DFT results

Q: What does r2SCAN give for a (100)-oriented surface of NiAsS (nickel arsenic sulfide) in Pca2₁ (11.2 Å film)?
A: The mean nearest-neighbour distance is 2.294 Å, the vertical distance between the film's topmost and bottommost nuclei is 9.904 Å and the minimum distance between any two atoms is 2.273 Å.

Task: estimate the HSE12s result for PdCu₃N (copper palladium nitride) in Pm3̄m (remark: doubtful: the k-points may have missed a band edge, or a crossing of bands).
Answer: DOS within ~0.4 eV of EF 0.046 states/eV per atom

Task: estimate the r2SCAN result for a (101)-oriented surface of CaY₄Pt₅ intermetallic in P4/mmm (13.5 Å film).
Answer: surface energy 1.55 J m⁻²

Q: What does HISS give for lanthanum ruthenium nickel silicide (La₂RuNi₃Si₄) in P4̄m2?
A: The B0 is 137 GPa.